- diamond cubic silicon, Au–Ga defect pair (Au_{Si}–Ga_{Si}), charge 0, spin 1, about C3v symmetry, nucleus: Si with 4 Si at 2.36 to 2.37 Å, 5.82 Å from the atom with the most spin, mean of 3 alike: HSE06 (remark: the ground state is unsure) Voronoi spin population of the atom 0.020 electrons, s contribution to the site's PAW-sphere spin magnetisation 0.001 electrons, spin-up minus spin-down p occupation in the atom's PAW sphere 0.008 electrons, atomic d spin population ρd (PAW sphere) 0.001 electrons
- the aqueous cleavage of the Si-C bond of SiF3-CH2SiH3 (a cluster model of SiC or SiCO) by OH⁻ with N(CH3)4⁺, 3 further explicit waters, etchant at 1 mol/L, its parts already together, associative path: r2SCAN-D4/SMD//B3LYP-D4 (remark: this method missed its lab check; no saddle was found, so a constrained structure stands in for it) G(TS1) − G(separated reactants) for Si–O bond formation with H transfer at 25 °C 32.3 kJ/mol
- gaseous Fe(CO)3(PF3)⁺, doublet, cation of: tricarbonyl(trifluorophosphine)iron: PBE0-D3(BJ)//ωB97X-D3(BJ) (remark: a ground state's spin is unsure) change in electronic energy from doublet to quartet 0.12 eV
- amorphous MgSiO3, reaction Si-O + HCl → Si-Cl + H-O of one molecule with one Si-O bond, at one 1.63 Å bond picked for a low transition state, with the attacked Si bonded to 4 O, and the leaving O to 1 Si and 2 Mg at angles of 113° and 127° to the bond: PBE0-D3(BJ) on r2SCAN+rVV10 geometries (remark: a learned potential made the glass; the molecule falls apart with no barrier; the attacked bond doesn't fully break) computed HOMO–LUMO gap of the product cell at Γ 6.27 eV
- Co_i in amorphous Zr2Al2O7, Fermi level in the centre of the gap: r2SCAN+rVV10 on r2SCAN geometries (remark: not checked against measurements; a learned potential made the glass) most stable charge state 2 e
- SiH2I2 on Ru/Si-terminated RuSi(110) (CsCl type) with 5.1 I/nm² precoverage, periodic surface cell of 0.97 square nanometres: RPBE//rev-vdW-DF2 (remark: the same calculation in rev-vdW-DF2 missed its lab check on clean surfaces) adsorption energy E_ads (negative = bound) 0.95 eV
- gallium zinc oxide (amorphous, 2 Ga per 1 Zn), Ga atom (neighbours O at 1.83, 1.86, 1.87 and 1.87 Å; nearest metal Ga at 2.91 Å), quenched structure 3, no defects: HSE06 ΔSCF on r2SCAN geometries (remark: not checked against measurements; a learned potential made the glass) gallium 2p core-level binding energy minus its mean value in the film without defects 0.15 eV
- β-Si3N4(0001) with 6.0 NH2 and 6.0 NH per nm², reaction Si-N-H* + AlMe3 → Si-N-AlMe2* + CH4 (next cycle's ligand exchange; following N-H* + SiCl4 → N-SiCl3* + HCl and then N-SiCl3* + NH3 → N-SiCl2(NH2)* + HCl and then N-SiCl2(NH2)* + NH3 → N-SiCl(NH2)2* + HCl and then N-SiCl(NH2)2* + NH3 → N-Si(NH2)3* + HCl; the grafted Si is bonded to one NH of the surface), 1.50 nm² cell: HSE06-D3(BJ)//r2SCAN+rVV10 with a CCSD(T) cluster correction (remark: r2SCAN+rVV10 missed its lab check on barriers) activation energy from the adsorbed state 1.41 eV, TS energy relative to isolated reactants -0.20 eV, activation barrier for the reverse reaction, starting from the adsorbed products 2.07 eV
- the gas-phase reaction WCl5(NH3) → WCl5 + NH3: ωB97M-V//PBE0-D3(BJ) (remark: this method missed its lab check; spin-orbit coupling is treated only roughly) reaction Gibbs free energy at 500 K and 1 bar 42 kJ/mol, reaction Gibbs free energy at 700 K and 1 bar 14 kJ/mol
- cubic BAs [F-43m], Cr on B's site, in its lowest form at each charge: DD-r2SCAN (remark: not checked against measurements) (0/1-) level relative to the valence band maximum 1.20 eV, dε(0/-1)/dP, referenced to the VBM 6 meV/GPa, d[EC − ε(0/-1)]/dP -12 meV/GPa
- Se-doped Ge (Fd-3m, 3.4×10²⁰ cm⁻³, 0.781 at.% substitutional Se), periodic charge-neutral doping, pristine r2SCAN lattice constants, SOC not included, using the L-valley conduction band edge: LAK on r2SCAN geometries (remark: not checked against measurements; its carriers are neither clearly free nor bound) Se character at the bottom of the conduction band 1.0 %, exchange splitting of the conduction band minimum (minority minus majority spin) -0.078 eV
- O_i near the SiO2/4H-SiC(0001) and (000-1) interfaces (structure model 3), 2.8 Å into the amorphous SiO2 from interface 1, the Si face, (0001), of 4H-SiC against SiO2, bonded to 2 Si at charge 0, bonded to 2 Si at charge -2, Fermi level at the VBM of 4H-SiC, against O2 molecules: r2SCAN (remark: one site in one model; not checked against measurements) defect formation energy E_f for q = -1 2.37 eV, defect formation energy E_f for q = -2 3.93 eV
- CH3I adsorbed on Al/Cu-terminated η2-CuAl(001) (axes b < c < a): rev-vdW-DF2 ΔZPVE on adsorption 0.01 eV, Bader charge on the adsorbate (net) -0.10 e, work-function difference between the surface with and without the adsorbate, one adsorbate per 1.23 nm² -0.53 eV, ω_max of the adsorbate (harmonic) 3108 1/cm
- the gas-phase reaction HfCl3(O2CH) → HfCl3 + O2CH: a collision-limit estimate on CCSD(T)//PBE0-D3(BJ) (remark: not checked against measurements; a large T1 diagnostic; the program warned about an electronic state) upper-bound log10 k(p→∞) at 200 °C, with k in s⁻¹ -42.0, upper-bound log10 k(p→∞) at 300 °C, with k in s⁻¹ -31.4, upper-bound log10 k(p→∞) at 400 °C, with k in s⁻¹ -24.0
- wurtzite zinc(II) oxide, Na–S defect pair (Na_{Zn}–S_{O}), charge 0, spin 1/2, about C3v symmetry, nucleus: O with 3 Zn at 1.91 to 1.94 Å and 1 Na at 2.13 Å, 3.44 Å from the atom with the most spin, mean of 3 alike: HSE06 (remark: this charge is never the stable one) ¹⁷O Fermi contact term -5.15 MHz, ¹⁷O anisotropic hfi parameter (A∥ − a)/2 -6.40 MHz, ¹⁷O CQ 3.72 MHz, asymmetry parameter η 0.03, Voronoi spin population of the atom 0.037 electrons, s contribution to the site's PAW-sphere spin magnetisation 0.001 electrons
- tetragonal PbTiO3 [P4mm], interstitial N: DD-RSH-CAM (remark: a lower state may be missing; a charge may not be stable; an unsure finite-size correction; this method missed its lab check) (5+/3+) level relative to the valence band maximum 0.25 eV, (5+/3+) level's depth below the conduction band minimum 3.61 eV